- ScMg3Ag2 in P63/mmc: DFT (r2SCAN) R(450 nm) 63 %, R(550 nm) 51 %, R(633 nm) 52 %, R(650 nm) 53 %
- Y2PdCu3 in Fmmm: DFT (r2SCAN) R(450 nm) 47 %, R(550 nm) 48 %, R(633 nm) 68 %, R(650 nm) 70 %
- Y2CuP in Amm2: DFT (r2SCAN) R(450 nm) 36 %, R(550 nm) 35 %, R(633 nm) 43 %, R(650 nm) 44 %
- Th2BeSiC in P21/m: DFT (r2SCAN) R(450 nm) 40 %, R(550 nm) 43 %, R(633 nm) 49 %, R(650 nm) 49 %
- Ca6Zn5In in Cmmm: DFT (r2SCAN) R(450 nm) 59 %, R(550 nm) 55 %, R(633 nm) 47 %, R(650 nm) 49 %
- Ta6MnRu in I4/mmm: DFT (r2SCAN) R(450 nm) 54 %, R(550 nm) 55 %, R(633 nm) 57 %, R(650 nm) 58 %
- CaScPd in P4/nmm: DFT (r2SCAN) R(450 nm) 40 %, R(550 nm) 54 %, R(633 nm) 60 %, R(650 nm) 61 %
- YbAg2Se2 in P-3m1: DFT (r2SCAN) R(450 nm) 26 %, R(550 nm) 26 %, R(633 nm) 22 %, R(650 nm) 21 %